Simulation summary

Cs$_2$LiAg$_3$Cl$_4$I$_2$ (P1, No. 1) by PBEsol → ⟨ε$_∞$⟩ 3.421, static refractive index n(0) averaged over directions 1.849
Sn$_2$AsSe (R-3m, No. 166), in the Sn$_2$AsTe lattice by SevenNet-0 (machine-learned potential) (remark: without LO-TO splitting) → top zone-centre optical mode 114 cm-1
ZrIr$_2$Zn (Fm-3m, No. 225), in the ZrCu$_2$Zn lattice by rSCAN → DOS within ~0.2 eV of E$_F$ 0.091 states/eV per atom
Mg$_6$AgGa (I4/mmm, No. 139) by SevenNet-0 (machine-learned potential) → frequency of the lowest Γ-point optical mode (negative values denote imaginary frequencies) 39.29 cm-1